Computed values

When e + ReOF5 → O + ReF5+ + 2e (dissociative ionization, gas phase) is calculated with CCSD(T)//ωB97X-D3(BJ) (remark: not checked against measurements; some of this molecule's thresholds have a large triples correction), the reaction threshold energy from thermochemistry at 0 K is 15.47 eV. We ran LAK on r²SCAN geometries on a Ga atom (bonded to 4 O at 1.79 to 1.90 Å) in amorphous gallium-zinc oxide (1:5 Ga:Zn) (quenched sample no. 4, free of defects) (remark: such values missed their lab check; a learned potential made the glass) and found that its ⁷¹Ga NMR quadrupolar coupling parameter C_Q is -19.5 MHz. We ran transition-state theory on RPBE//r²SCAN+rVV10 on the etch step *TaF + *F → TaF2(g) (the Ta is an adatom, and takes F from the terrace) on Ta(110) bearing 3.3 terrace F per nm² (lateral cell area of 1.23 nm²) (remark: not checked against measurements; a higher saddle may lie on the way; its electronic state is in doubt; the products lie above the transition state) and found that its base-10 logarithm of the rate constant over the barrier, in s⁻¹, at 25 °C is 3.6, its base-10 logarithm of the rate constant over the barrier, in s⁻¹, at 250 °C is 7.6 and its base-10 logarithm of the rate constant over the barrier, in s⁻¹, at 600 °C is 9.6. When the step Co(MeNC(Me)NMe)* → Co* + MeNC(Me)NMe* on the (0001) facet of Co (Me-amd: N,N'-dimethylacetamidinate) is calculated with rev-vdW-DF2 (remark: this method puts whole depositions too far uphill), the reaction energy for separately adsorbed reactants and products is 0.01 eV. We ran rev-vdW-DF2 with HSE06 band edges on interstitial P in rhombohedral Bi2Se3 (R-3m) (with the pure elements as reservoirs) (remark: a lower state may be missing; not checked against measurements) and found that its formation energy ΔEf with the Fermi level at the center of the bandgap is 1.31 eV and its most stable charge state with the Fermi level at midgap is 3 e. When a regular La-O bond near the interface of amorphous La2O3 on amorphous HfO2 (0.9 Å into the amorphous HfO2 from interface 1, total charge 0, reaction: La-O + H2 → La-H + H-O) is calculated with r²SCAN + harmonic transition-state theory (remark: one path at one site in one model; the H2 is bound to the site; only H's modes are counted, with one too many at the saddle; no tunnelling; not checked against measurements), the KIE (kH/kD) of the forward reaction at 125 °C is 1.3, the KIE (kH/kD) of the forward reaction at 400 °C is 1.2, the reverse-rate isotope ratio, H over D, at T = 125 °C is 1.8 and the reverse-rate isotope ratio, H over D, at T = 400 °C is 1.3. We ran r²SCAN on a Zn atom (bonded to 4 O; 3.90 Å from the defect) at an O vacancy holding one H (charge +1; as H on metal; the missing O was bonded to 1 Ga and 3 Zn; nearest metals Zn at 1.7 Å, Zn at 2.3 Å, Zn at 2.5 Å, Zn at 2.6 Å and Ga at 3.3 Å) in amorphous Ga-Zn oxide (Ga:Zn = 1:2) (remark: such values missed their lab check; a learned potential made the glass; includes a lasting rearrangement of the glass) and found that its zinc-67 quadrupolar coupling C_Q is -37.6 MHz and its ηQ is 0.88. We ran r²SCAN+rVV10 on HBr-modified α-MoO3(010) (1.5 molecules/nm² adsorbed on the bare surface) (lateral cell area of 1.29 nm²) (remark: the slab may be too thin) and found that its mean atoms-in-molecules (AIM) charge by Bader partitioning for added H with Br coordination number 1 is 0.17 e and its mean H-Br bond length for added hydrogen bonded to 1 Br is 1.427 Å. We ran rev-vdW-DF2//r²SCAN+rVV10 on the reaction AsH3(g) → AsH2* + H* (dissociative adsorption; AsH2 goes to the In atom and H to the P atom) at two top atoms that face each other across a trough (bare In and bare P) on clean InP(110) slab (periodic cell with a 1.47 nm² cross section) (remark: r2SCAN+rVV10 missed its lab check on barriers) and found that its E(TS) − E(adsorbed reactants) is 0.27 eV, its E(TS) − E(separated reactants) is -0.26 eV and its reverse barrier is 0.40 eV. We ran RPBE//rev-vdW-DF2 on the decomposition of adsorbed WOF4 to adsorbed WF4 and adsorbed O on silicon-terminated tetragonal WSi2(112) with 14.5 extra silicon atoms preadsorbed per square nanometer (simulation cell of 1.24 nm² in the surface plane) (remark: the search may have missed a lower arrangement of the layer; only an estimate, as no saddle converged; the clean surface's value is doubtful) and found that its ΔETS relative to the clean surface (gas-phase reference for both) is -0.97 eV. We ran CCSD(T)//ωB97X-D3(BJ) on the gas-phase oxidative-addition pathway from RuCl2(CO)2 + CH3CH2I to Ru(C2H5)Cl2I(CO)2 (remark: the same calculation in ωB97M-V missed its lab check on transition metals' reaction enthalpies; a species has a lower, rearranged form) and found that its enthalpy change from reactants to products at 298 K is -33.1 kJ mol⁻¹. We ran HISS on a regular Si-O bond near the interface of HfO2/SiO2 on Si(110) (1.0 Å into the amorphous SiO2 from interface 1, the upper (110) face of Si against SiO2, total charge 0, reaction: among the atoms of Si-O + H2O, a step that breaks O-H and forms O-H, O-Hf and Si-O) (remark: one path at one site in one model; an end point may not be fully relaxed; may include a change elsewhere in the stack; not checked against measurements) and found that its EIS − E(site⁰) − E(H2O, gas) is 0.34 eV and its final-state energy on the reaction path, measured from the unreacted neutral site and isolated H2O is 0.68 eV.